First-principles data

formula & space group & case & functional & remark & result \\
\hline
Nb2MoTe6 & C2/m & - & rev-vdW-DF2 & doubtful & density of states within about 0.2 eV of the Fermi level 0.372 states/eV per atom \\
Ni2FePt12 & I4/m, #87 & - & SevenNet-0 (machine-learned potential) & - & elastic constant C44 72.72 GPa; Poisson's ratio (Hill average) 0.406; longitudinal speed of sound in a polycrystal 3.854 km/s; transverse speed of sound in a polycrystal 1.533 km/s; elastic Debye temperature 210.3 K \\
NiPt3MnFe & P4mm, #99 & - & r²SCAN & not the ground state & density of states within about 0.2 eV of the Fermi level 0.835 states/eV per atom; spin polarisation near the Fermi level -57.44 %; largest spin moment on one atom 3.896 μB \\
C5H12Te4 & I-4, #82 & - & HSE06 & - & calculated smallest direct gap 3.324 eV \\
InCu4Pd & F-43m, #216 & - & PBEsol & - & volume 13.4 Å³/atom \\
GaNaPH & P63mc, #186 & - & PBEsol & - & median energy of the optical transitions 4.417 eV \\
MgScAlTe4 & I-4 & +1% uniaxial strain along [110] & HSE06 & - & calculated band gap 2.16 eV \\
AlPd2Ta & P63/mmc, #194 & - & HSE06 & - & calculated band gap 0.00 eV \\
NbScCaRaO6 & F-43m, #216 & - & r²SCAN & - & formation energy -3.33 eV/atom \\
Cu2GeSSe2 & Cmc21, #36 & - & rVV10 & - & median energy of the optical transitions 2.096 eV \\
ThSi2-type YSi2 & I41/amd, #141 & - & PET-MAD-S 1.6 (machine-learned potential) & - & bulk modulus 84 GPa \\
Cd4ScAlO7 & P63/mmc & - & r²SCAN & - & calculated smallest direct gap 0.915 eV \\